Simulation summary

Compound & System & Theory & Remark & Result \\
\hline
oxygen vacancy (V_O) close to the interface between amorphous La$_2$O$_3$ and amorphous HfO$_2$ & site with 1 Hf and 3 La neighbors in amorphous La$_2$O$_3$, 1.2 Å away from interface 1 & HSE06 & one site in one model; the glass itself may hold the carrier; this method missed its lab check & E − E$_V$ of amorphous La$_2$O$_3$ for the vertical -1 → -2 transition 5.00 eV; ionic relaxation energy in charge state -2 after a vertical transition from charge state -1 0.45 eV; E − E$_V$ of amorphous La$_2$O$_3$ for the vertical -2 → -1 transition 3.94 eV; ionic relaxation energy in charge state -1 after a vertical transition from charge state -2 0.61 eV; mass-weighted displacement ΔQ between charge states -1 and -2 3.9 amu^½ Å \\
interstitial hydrogen near the interface between amorphous La$_2$O$_3$ and the underlying amorphous SiO$_2$ & on the a-La$_2$O$_3$ side, 4.0 Å from interface 1, bonds: 1 O at charge +2, 2 La at charge -1 & HSE06 & one site in one model; the glass itself may hold the carrier; not converged with the cell's size; its depth differs with its charge; this method missed its lab check; includes rebonding & E − E$_V$ of amorphous La$_2$O$_3$ for the vertical +2 → +1 transition 2.91 eV; ionic relaxation energy in charge state +1 after a vertical transition from charge state +2 2.15 eV; mass-weighted displacement ΔQ between charge states +2 and +1 17.5 amu^½ Å \\